GaAs(110) clean surface, reaction Te (adatom) + As (top layer) → Te (top layer) + As (adatom) (an adatom's exchange into the top layer), 1.35 nm² cell; transition-state theory on HSE06-D3(BJ)//r²SCAN+rVV10 (remark: not checked against measurements); log10 k (k in s⁻¹) at 400 °C: 7.1; log10 k (k in s⁻¹) at 550 °C: 8.1; log10 k (k in s⁻¹) at 700 °C: 8.8
tantalum disilicide [P6_222], vacancy-mediated K diffusion, on Si's site, paired with a vacancy of Si; PBEsol on r²SCAN geometries (remark: the same calculation in r2SCAN missed its lab check); extrinsic diffusion activation energy (fixed vacancy concentration): 0.60 eV
Mo diffusion along the coincidence interface of Rh(111) with Si-terminated 3C-SiC(111), matched at 4:3 surface cells, rotated by 30°, SiC strained by 0.7% and 0.7%; DFT-r2SCAN (remark: this method missed its lab check; an idealized interface); Q along [-101] (formation + migration): 3.47 eV; Q along [1-21] (formation + migration): 3.47 eV; activation energy difference relative to bulk diffusion, along the easiest direction: -0.46 eV; difference between grain-boundary and bulk activation energies plus segregation energy (lowest-barrier direction): -0.53 eV
clean Mo(110), Si atom (bonded to H and Cl, and to 3 Mo of the surface) of intact adsorbed SiH3Cl, coverage 0.89 per nm²; PBEsol ΔSCF on r²SCAN+rVV10 geometries (remark: its lab check passed, but had no case like this; at best metastable, as a reacted form is lower); Si 2p3/2 binding energy (referenced to the Fermi level, calibrated to one measured line): 100.71 eV
Al(C2H5)3* → Al(C2H5)2* + C2H5* step on a mixed Al/Sc-terminated Al3Sc(111) slab carrying 3.4 co-adsorbed N(CH3)2 per nm², 1.16 nm² cell; RPBE//rev-vdW-DF2 (remark: the layer rearranges into a higher form than its reference, and a lower one may exist; any barrier to entering the layer is left out); TS energy vs. gas-phase reactant: 2.74 eV
H_i near the interfaces of the ZrO2/SiO2/Si(001) stack, 4.9 Å into the amorphous ZrO2 from interface 2, the first interface of SiO2 with ZrO2, bonded to 1 O at charge +1, bonded to 3 Zr at charge -1; TASK (remark: one site in one model; one charge is only metastable; the same calculation in HSE06 missed its lab check); thermodynamic transition level ε(+1/-1) relative to the Si valence band maximum: -0.07 eV
gaseous AgS, name: silver monosulfide; G0W0@ωB97X-D3(BJ)//ωB97X-D3(BJ) (remark: not checked against measurements); binding energy of the occupied level numbered 1 from the HOMO, degenerate sets counted once: 8.3 eV; binding energy of the occupied level numbered 2 from the HOMO, degenerate sets counted once: 8.8 eV; binding energy of the occupied level numbered 3 from the HOMO, degenerate sets counted once: 9.2 eV; binding energy of the occupied level numbered 4 from the HOMO, degenerate sets counted once: 9.5 eV; binding energy of the occupied level numbered 5 from the HOMO, degenerate sets counted once: 10.0 eV; binding energy of the occupied level numbered 6 from the HOMO, degenerate sets counted once: 13.1 eV
amorphous InGaZnO4 with 6.9 OH per nm², band of the Si-H stretch of SiH2 bonded to two O (the higher in wavenumber of 2 such; one mode per cell) at the reacting site after the step O-H* + O-SiH2(NEt2)* → (O)2SiH2* + HNEt2 (earlier: SiH2(NEt2)2 binds at O-H and loses NEt2 as HNEt2), 1.2 nm² cell; rev-vdW-DF2 (remark: not checked against measurements; one small patch, and a learned potential made the glass; the product may have lower forms); IR intensity per cell with the field normal to the surface: 96 km/mol
luzonite Ga0.75Al0.25As, Nb substitutional on Al (NbAl), an ordered alloy; DD-RSH-CAM; d_NN(Nb–As) at q = +2: 2.47 angstrom; niobium displacement from the lattice site in the +2 charge state: 0.03 angstrom; d_NN(Nb–As) at q = +1: 2.50 angstrom; niobium displacement from the lattice site in the +1 charge state: 0.02 angstrom; d_NN(Nb–As) at q = 0: 2.53 angstrom; niobium displacement from the lattice site in the 0 charge state: 0.01 angstrom
non-crystalline In–Ga–Zn oxide with [In]:[Ga]:[Zn] = 4:1:1, hydroxyl's O at interstitial H (charge -1; with two electrons trapped on metals); HSE06 ΔSCF on r²SCAN geometries (remark: a learned potential made the glass; without the cell's charged background, about 0.2 eV higher per unit of positive charge; some sites may ionize in a larger cell; some sites aren't minima in HSE06; most sites include a lasting rearrangement of the glass; most sites are probably less stable than at charge +1); O 1s core-level shift (CLS) averaged over 30 sites and referenced to the mean O binding energy in the defect-free film: 1.20 eV; O 1s core-level binding energy shift relative to the O average in the defect-free film (minimum over 30 sites): 0.40 eV; O 1s BE shift vs. the defect-free film's O mean (highest of 30 sites): 2.78 eV; O 1s core-level shift (CLS) averaged over the 7 sites with 2 In as bonded neighbours and referenced to the mean O binding energy in the defect-free film: 0.92 eV; mean O 1s binding-energy shift of the 7 sites coordinated by 2 In and 1 Zn, referenced to the mean for O in the defect-free film: 1.17 eV; O 1s core-level shift (CLS) averaged over the 7 sites with 3 In as bonded neighbours and referenced to the mean O binding energy in the defect-free film: 1.25 eV
Sn–O bond cleavage in Sn(OH)F2-OSn(OH)3 (a cluster model of SnO2) by F⁻ in aqueous solution, 3 further explicit waters, etchant at 1 mol/L, a path on which the metal first binds the new group; ωB97M-V/SMD//B3LYP-D4 (remark: this method missed its lab check; the vibrations don't confirm a saddle; includes the metal's uptake of water; the metal may hold too few waters; forms with a further bridge, which can be much lower, were left out); ΔE_el(separated reactants → TS1, Sn–F formation + H transfer): -182.1 kJ/mol
densified amorphous SiO2 network, reaction Si-O + NH3 → Si-NH2 + H-O of one molecule with one Si-O bond, mean over 3 typical bonds; PBE0-D3(BJ) on r²SCAN+rVV10 geometries (remark: barely checked against measurements; the glass is a bond-switching model; probably about 0.2 eV too low, to judge by coupled cluster on molecules; at some sites the attacked bond doesn't fully break; at some sites a higher saddle may lie on the way; at some sites it includes the molecule's move from another atom, where it may react more easily); E_TS − E(lowest state of the molecule beside the bond): 2.20 eV
bare RuAl(110), ordered monolayer of the carboxylic acid C12H24O3 (R-COOH → RCOO* + ½ H2, R = 11-hydroxyundecyl), 3.19 molecules per nm², 2 per cell; rev-vdW-DF2 (remark: this kind of calculation missed its lab check; r2SCAN+rVV10's magnetism here may be an artefact; such tilts were far too large); mean θ_tilt (tail axis to surface normal): 57.5 degrees
cubic yttrium sesquioxide [Ia-3], defect pair of a Ge substitutional on Y and a Ge substitutional on Y (GeY–GeY), charge -1, spin 1/2, on the Y site with 6 O at a mean 2.28 Å and the Y site with 6 O at a mean 2.28 Å, about C1 symmetry, nucleus: O with 1 Ge at 1.78 Å and 2 Y at 2.22 to 2.50 Å, 1.78 Å from the atom with the most spin; r²SCAN on HSE06 geometries (remark: this charge is never the stable one); electric quadrupole interaction constant eQV_zz/h of O-17: -4.95 MHz; spin density integrated over the atom's Voronoi cell: 0.103 electrons
rearranged form of amorphous HfO2 with F, then modified (O replaced by 2 F: 1.7 per nm²), recoil ejection of HfF from the surface, kick along the outward normal to the group HfF as a whole, which has 1 Hf-O and 6 Hf-F bonds to the surface and whose Hf lies 1.76 Å below the highest atom, 1.19 nm² cell at 0 K, one trajectory after a recoil of 16.27 eV, the departing fragment being the kicked atoms with any ligands that hung on them, less any that have broken away; r²SCAN molecular dynamics (remark: may be off, as the trajectory didn't conserve energy well; a learned potential made the glass); Δz_frag at t = 14.39 fs: 0.56 angstrom; Δz_frag at t = 28.76 fs: 1.08 angstrom; Δz_frag at t = 43.95 fs: 1.56 angstrom; Δz_frag at t = 63.66 fs: 2.04 angstrom; Δz_frag at t = 88.55 fs: 2.53 angstrom; Δz_frag at t = 115.1 fs: 3.01 angstrom
Al(C2H5)2Cl adsorbate on γ-phase TiAl(110) with Al termination; detailed balance with unit sticking on r²SCAN+rVV10//rev-vdW-DF2 (remark: the same calculation in rev-vdW-DF2 missed its lab check on binding energies; some starts fell apart, so it may be short-lived; the slab's lower magnetic state isn't used); log10(k_des/s⁻¹) at 200 °C: 0.9
gaseous ZnMe(dmae), name: (2-dimethylaminoethoxo)(methyl)zinc; binary-encounter-Bethe (BEB) theory on G0W0 levels//ωB97X-D3(BJ) (remark: not checked against measurements); electron energy at the peak of the ionisation cross section: 84 eV
Ni(dmap)2 adsorbed on Ni/Si-terminated NiSi(111) precovered with 7.8 Ni per nm², 1.54 nm² cell, dmap: 1-dimethylamino-2-propoxide; RPBE//rev-vdW-DF2 (remark: the same calculation in rev-vdW-DF2 missed its lab check on clean surfaces); chemisorption or physisorption energy (negative if bound): -0.93 eV
a free-standing (110) film of 6 cation layers cut from rutile (P42/mnm) TiO2, 2×1 cell, bare, doped with 2 Ga for Ti and 1 O vacancy per 38 Å² cell, dopants in the second cation layer; r²SCAN+rVV10 (remark: not checked against measurements); solution energy (taking up β-Ga2O3 and giving off rutile TiO2): 0.974 eV per Ga; ΔE_vac(doped) − ΔE_vac(undoped) with ΔE_vac taken as dopant-side face minus far face: 0.41 eV
SiMe4 adsorbed on bare In0.5Ga0.5As(110), coverage 0.69 per nm², intact; r²SCAN+rVV10 (remark: this method missed its lab check; the alloy is an ordered stand-in); E_slab+ads − E_slab − E_ads,free: -0.51 eV
clean Ag(111), ordered monolayer of the alkyne C20H38 (R-C≡CH → RCC* + ½ H2, R = octadecyl), 5.56 molecules per nm², 2 per cell; rev-vdW-DF2; gauche defect count of the molecular tails: 0 per cell; avg. no. of bonds to substrate: 3.5 per molecule; mean bonding distance between carbon in the molecule and silver in the surface: 2.38 angstrom
aqueous cleavage of the Ge-Ge bond of GeH3-GeH3 (a cluster model of germanium) by HF2⁻ with NH4⁺, 3 further explicit waters, etchant at 1 mol/L, its parts already together, direct path with no adduct; PBE0-D3(BJ)/SMD//B3LYP-D4 (remark: this method missed its lab check; ωB97M-V's barriers for Ge and SiGe are far above those from measured etch rates); effective activation Gibbs energy at 25 °C (maximum rise above the lowest preceding minimum, reactants included): 152.9 kJ/mol; base-10 logarithm of the per-bond Eyring rate in s⁻¹ at 25 °C and a pre-associated etchant concentration of 1 mol L⁻¹: -14.0
non-crystalline In-Zn oxide of metal composition In:Zn = 5:1, Zn atom (bonded to 3 O; to 4 O without the defect; 1.59 Å from the defect) (the lower in coupling of 2 such) at an O vacancy (charge 0; the missing O was bonded to 1 In and 2 Zn; nearest metals Zn at 1.6 Å, Zn at 1.6 Å, In at 1.8 Å, In at 3.1 Å and In at 3.6 Å); HSE06 on r²SCAN geometries (remark: such values missed their lab check; a learned potential made the glass); zinc-67 quadrupolar coupling C_Q: -15.9 MHz
monoclinic ZrO2 [P21/c], Ga on Zr's site next to La on Zr's site, charge -1, spin 1/2, about C1 symmetry, nucleus: La with 7 O at 2.24 to 2.52 Å, part of the defect, 4.44 Å from the atom with the most spin; PBEsol on HSE06 geometries (remark: this charge is never the stable one); spin density integrated over the atom's Voronoi cell: 0.018 electrons